Simulation summary

Formula, Symmetry, Functional, Energy of formation [eV/atom]
ordered Zn0.75Cd0.25S0.25Se0.5Te0.25, "Pm, #6", r2SCAN meta-GGA, -0.73